Computed values

At the DFT (r2SCAN) level, Mo3VS7Se (P3m1, #156) (at the lattice parameters of TaMo3S7Se) shows an electronic DOS in a window of about ±0.4 eV centered on the Fermi energy of 0.113 states/eV per atom, a near-EF spin polarization of -37.44 % and a largest on-site spin moment of 0.981 Bohr magnetons.
At the DFT-PBEsol level, Sn2Mg2PAs3 (Amm2, #38) shows a formation energy of -0.21 eV per atom.
At the MACE-MPA-0 (machine-learned potential) level, CoNi2Pd (P4/mmm) (+2% biaxial strain in the (001) plane) shows a strain energy per atom of 6.569 meV per atom and an average in-plane stress (tensile positive) of 3.944 GPa.
At the OFR2 level, HgInPd10Se2 (I4/mmm, #139) (-2% biaxial strain parallel to (001)) shows an electronic DOS in a window of about ±0.4 eV centered on the Fermi energy of 0.365 states/eV per atom.
According to r²SCAN+D3(BJ), C12F8N4S2 (C2/m) has a crystallographic density Dx of 2.099 g/cm^3, a nearest-neighbor distance averaged over all atoms of 1.358 Å, an a-axis length of 10.16 Å, a unit cell dimension b of 6.198 Å, a lattice parameter c of 10.47 Å and a β (conventional cell) of 92.25 degrees.
At the MACE-MPA-0 (machine-learned potential) level, Pb4CdSe5 (I4/mmm, #139) (-1% biaxial strain parallel to (110)) shows an average volume per atom of 28.6 A^3/atom.
According to HSE06+D3(BJ), SnNbMo2S8 (P-6m2) has a formation energy of -0.83 eV per atom.
According to hybrid DFT (HSE06), HfAg2S2Se (C2/m, #12) has an average volume per atom of 23.2 A^3/atom.
At the MACE-MPA-0 (machine-learned potential) level, Cu2Pt2Co (P-3m1, #164) shows an average volume per atom of 13.7 A^3/atom.
According to DFT (LDA), Zr2Ba2S5 (P4/mmm, #123) has an electronic DOS in a window of about ±0.2 eV centered on the Fermi energy of 0.443 states/eV per atom, a Hill-averaged shear modulus GH of 34.91 GPa, an isotropic Young's modulus in the Voigt–Reuss–Hill (VRH) scheme of 89.75 GPa, an elastic constant C11 of 182.7 GPa, an elastic constant C12 of 64.21 GPa and an elastic constant C13 of 32.48 GPa.
At the HSE06+D3 level, C3ClN (P2_1/m, #11) (P = 3 GPa) shows an a-axis length of 4.700 Å, a unit cell dimension b of 5.614 Å, a lattice parameter c of 5.843 Å, a crystallographic density Dx of 1.866 g/cm^3, a nearest-neighbor distance averaged over all atoms of 1.264 Å and a shortest C–X distance (X in the first shell) of 1.159 Å.
According to DFT (r2SCAN), Gd3YCd12 (P-6m2) has a magnetization M of 1.41 Bohr magnetons per atom.
According to DFT (LDA), SnMnAgTlI6 (R3, #146) has a largest on-site spin moment of 4.085 Bohr magnetons.
At the SOGGA level, NbW2Mo4 (C2/m) (at 16 GPa) shows an average volume per atom of 14.8 A^3/atom.
At the SCAN+rVV10 level, Ga2In3NAs4 (Cm, #8) shows a calculated energy band gap of 0.00 eV.
According to TM, GaCe (Cmcm, #63) has an electronic DOS in a window of about ±0.2 eV centered on the Fermi energy of 2.013 states/eV per atom, a mean Fermi velocity ⟨vF⟩ of 0.990 10⁵ m/s, a near-EF spin polarization of 66.81 % and a largest on-site spin moment of 0.790 Bohr magnetons.